r²SCAN predicts that tetragonal Nb5 Ta2 Ti1 (space group No. 139) has a wavelength (dip in reflectance) of 560 nm and a reflectance (dip in reflectance) of 47 %. r²SCAN predicts that rhombohedral Cu8 Mg3 Sc1 (space group No. 160) has a wavelength (dip in reflectance) of 460 nm and a reflectance (dip in reflectance) of 57 %. r²SCAN gives tetragonal Mn2 Rh1 Ti3 (space group No. 123) a wavelength (dip in reflectance) of 490 nm and a reflectance (dip in reflectance) of 51 %. r²SCAN predicts that tetragonal Ag1 Ba1 Ga1 In2 (space group No. 107) has a wavelength (dip in reflectance) of 490 nm and a reflectance (dip in reflectance) of 54 %. r²SCAN gives tetragonal Mn4 Pd1 V5 (space group No. 123) a wavelength (dip in reflectance) of 510 nm and a reflectance (dip in reflectance) of 47 %. r²SCAN gives quaternary Heusler MnCoNiAl a wavelength (dip in reflectance) of 420 nm and a reflectance (dip in reflectance) of 36 %. r²SCAN gives orthorhombic ordered Sr0.5Ca0.5Ni (space group No. 38) a wavelength (dip in reflectance) of 570 nm and a reflectance (dip in reflectance) of 46 %. r²SCAN predicts that tetragonal ordered Zr0.5Ti0.5Rh (space group No. 123) has a wavelength (dip in reflectance) of 460 nm and a reflectance (dip in reflectance) of 45 %. r²SCAN predicts that tetragonal Ga1 Pt1 Ru1 Ti1 (space group No. 119) has a wavelength (dip in reflectance) of 740 nm and a reflectance (dip in reflectance) of 50 %. r²SCAN predicts that tetragonal Al4 Ru5 Si1 (space group No. 123) has a wavelength (dip in reflectance) of 580 nm and a reflectance (dip in reflectance) of 23 %. r²SCAN predicts that tetragonal Ge2 In1 La1 (space group No. 105) has a wavelength (dip in reflectance) of 510 nm and a reflectance (dip in reflectance) of 53 %. r²SCAN predicts that monoclinic Ba3 Ga3 Zn8 (space group No. 12) has a wavelength (dip in reflectance) of 630 nm and a reflectance (dip in reflectance) of 56 %. r²SCAN gives tetragonal Ni1 Ru4 Y5 (space group No. 123) a wavelength (dip in reflectance) of 400 nm and a reflectance (dip in reflectance) of 37 %. r²SCAN predicts that rhombohedral Al6 Dy2 Pt1 Si4 (space group No. 166) has a wavelength (dip in reflectance) of 460 nm and a reflectance (dip in reflectance) of 44 %. r²SCAN predicts that tetragonal Mn2 Ni1 Pd5 (space group No. 139) has a wavelength (dip in reflectance) of 650 nm and a reflectance (dip in reflectance) of 53 %. r²SCAN predicts that Pd12PtSb3 (space group P4/mmm) has a wavelength (dip in reflectance) of 660 nm and a reflectance (dip in reflectance) of 62 %. r²SCAN gives cubic Laves phase LaNi2 a wavelength (dip in reflectance) of 690 nm and a reflectance (dip in reflectance) of 51 %. r²SCAN predicts that tetragonal Ca1 Ni2 Sn2 (space group No. 139) has a wavelength (dip in reflectance) of 630 nm and a reflectance (dip in reflectance) of 38 %. r²SCAN gives orthorhombic ordered Hf0.5Zr0.5Au3 (space group No. 25) a wavelength (dip in reflectance) of 410 nm and a reflectance (dip in reflectance) of 39 %. r²SCAN predicts that rhombohedral Ba1 In4 Ir1 Pd2 (space group No. 166) has a wavelength (dip in reflectance) of 460 nm and a reflectance (dip in reflectance) of 32 %. r²SCAN predicts that LaAu2ZnAl2 (space group P-3m1) has a wavelength (dip in reflectance) of 520 nm and a reflectance (dip in reflectance) of 53 %. r²SCAN gives Heusler Fe2TiGa a wavelength (dip in reflectance) of 450 nm and a reflectance (dip in reflectance) of 45 %. r2SCAN+rVV10 predicts that cubic Ca1 Te8 Y6 (space group No. 225) has a wavelength (dip in reflectance) of 680 nm and a reflectance (dip in reflectance) of 9 %. r²SCAN gives cubic O1 Ti4 Zn2 (space group No. 227) a wavelength (dip in reflectance) of 610 nm and a reflectance (dip in reflectance) of 52 %.